| formula | space group | method | result |
|---|---|---|---|
| TaW2Mo | Imm2 | EAM (force field) | shear modulus (Hill average) 121.5 GPa; Young's modulus (Hill average) 315.4 GPa; Poisson's ratio (Hill average) 0.298; longitudinal speed of sound in a polycrystal 5.069 km/s; transverse speed of sound in a polycrystal 2.721 km/s; elastic Debye temperature 356.8 K |
| CsBaCO3F | P-6m2 | vdW-DF2 | shear modulus (Hill average) 16.26 GPa; Young's modulus (Hill average) 42.80 GPa; elastic constant C11 67.07 GPa; elastic constant C12 31.97 GPa; elastic constant C13 19.54 GPa |
| ZrNbSi2As2 | P4mm | PET-OMat-S (machine-learned potential) | shear modulus (Hill average) 82.10 GPa; Young's modulus (Hill average) 203.3 GPa; elastic constant C11 233.9 GPa; elastic constant C12 69.50 GPa; elastic constant C13 79.09 GPa; elastic constant C33 244.1 GPa |
| K2MgZnAu2Se4 | C222 | PET-OMat-S+D3(BJ) (machine-learned potential) | shear modulus (Hill average) 6.63 GPa; Young's modulus (Hill average) 18.28 GPa; highest zone-centre vibration of the computed cell 298.2 cm⁻¹; Poisson's ratio (Hill average) 0.379; longitudinal speed of sound in a polycrystal 2.459 km/s; transverse speed of sound in a polycrystal 1.084 km/s |
| In4NP2As | Pmm2 | PET-OMAD-S (machine-learned potential) | shear modulus (Hill average) 30.84 GPa; Young's modulus (Hill average) 80.81 GPa; Poisson's ratio (Hill average) 0.310; Vickers hardness (empirical estimate) 4.657 GPa; longitudinal speed of sound in a polycrystal 4.523 km/s; transverse speed of sound in a polycrystal 2.373 km/s |
| TaNb3N4O4 | Cm | DFT (PBEsol) | shear modulus (Hill average) 66.58 GPa; Young's modulus (Hill average) 181.5 GPa; highest zone-centre vibration of the computed cell 918.5 cm⁻¹; energy of mixing from TaNO and NbNO in the C2/m structure 4.359 meV/atom; Poisson's ratio (Hill average) 0.363; longitudinal speed of sound in a polycrystal 7.183 km/s |
| Hg6SSe5 | P3m1 | DFT (PBEsol) | shear modulus (Hill average) 14.04 GPa; Young's modulus (Hill average) 38.65 GPa; elastic constant C11 71.98 GPa; elastic constant C12 46.05 GPa; elastic constant C13 37.48 GPa; elastic constant C33 83.82 GPa |
| In2Ga2AlN5 | R3m | PET-OMat-S (machine-learned potential) | shear modulus (Hill average) 80.86 GPa; Young's modulus (Hill average) 204.7 GPa; elastic constant C11 264.8 GPa; elastic constant C12 85.23 GPa; elastic constant C13 71.85 GPa; elastic constant C33 324.9 GPa |
| RbTlPdF3Br | Pm | SevenNet-l3i5 (machine-learned potential) | shear modulus (Hill average) 5.88 GPa; Young's modulus (Hill average) 15.40 GPa; highest zone-centre vibration of the computed cell 444.3 cm⁻¹; energy of mixing from Rb2PdF3Br and Tl2PdF3Br in the Amm2 structure -3.163 meV/atom; Poisson's ratio (Hill average) 0.310; longitudinal speed of sound in a polycrystal 2.027 km/s |
| Ca2SiGe3O10 | P-1 | rigid-ion Morse (force field) | shear modulus (Hill average) 35.48 GPa; Young's modulus (Hill average) 94.44 GPa; highest zone-centre vibration of the computed cell 946.9 cm⁻¹; energy of mixing from CaGe2O5 and CaSi2O5 in the C2/c structure 45.93 meV/atom; Poisson's ratio (Hill average) 0.331; longitudinal speed of sound in a polycrystal 5.653 km/s |
| YInS2 | R-3m | PET-OMAD-S (machine-learned potential) | shear modulus (Hill average) 26.27 GPa; Young's modulus (Hill average) 66.60 GPa; elastic constant C11 83.64 GPa; elastic constant C12 24.35 GPa; elastic constant C13 31.08 GPa; elastic constant C33 90.86 GPa |
| IrPt2Pd | P4/mmm | PET-OMat-S (machine-learned potential) | shear modulus (Hill average) 74.49 GPa; Young's modulus (Hill average) 201.7 GPa; elastic constant C11 331.7 GPa; elastic constant C12 168.6 GPa; elastic constant C13 195.1 GPa; elastic constant C33 286.5 GPa |